DFT results

## Ar–V pair (neutral atoms, isolated), lowest electronic state found, classical scattering by the repulsive part of the potential, by centre-of-mass energy
scalar-relativistic PBE0 results
remark: not checked against measurements
transport cross-section σtr at E = 100 eV: 3.36 Å²
transport cross-section σtr at E = 300 eV: 1.92 Å²
transport cross-section σtr at E = 1000 eV: 0.942 Å²
transport cross-section σtr at E = 3000 eV: 0.428 Å²